When In₃ScSi₄O₁₄ (C2, monoclinic) is calculated with HSEsol (remark: doubtful: it includes the strain energy of another functional's geometry), the excess enthalpy over a mechanical mixture of C2/m In₂Si₂O₇ and C2/m Sc₂Si₂O₇ is 2.374 meV/atom.
When ScInSi2O7 (C2) is calculated with HSEsol (remark: doubtful: it includes the strain energy of another functional's geometry), the excess enthalpy over a mechanical mixture of C2/m In₂Si₂O₇ and C2/m Sc₂Si₂O₇ is 3.979 meV/atom.